First-principles data

formula & symmetry & case & method & result \\
\hline
LiFeCr4S8 & F-43m & (310) surface & r²SCAN & specific surface energy 0.87 J/m² \\
γ′-trinickel aluminide & - & double counting: fixed, kelvin: 600 & PBEsol+DMFT at 600 K with a fixed double counting & relative DMFT spectral weight of the magnetic ions at the poorer gap edge (taken as 0 for no gap or a gap set by a wide band) 0.00 % \\
ZrTaN3 & Pnma & - & r²SCAN & rigidity modulus 149.8 GPa; elastic modulus 382 GPa \\
FeMoO4 & P-421m & - & r2SCAN+U & altermagnetic (AM) stabilisation energy ΔE = min(E_non-AM) − min(EAM) -10.4 meV per magnetic atom \\